[r2SCAN linear response, Monte Carlo] Fe₂O₃ in P1̄: Curie point from linear-response theory = 951 K; vs experiment: Fe2O3 (γ, maghemite, defective spinel, Fd-3m): Curie temperature = 860 K